First-principles data

| Compound | Space group | Theory | Compression modulus [GPa] |
|---|---|---|---|
| tetragonal MnFe2MgN | P4/mmm | DFT-r2SCAN | 151 |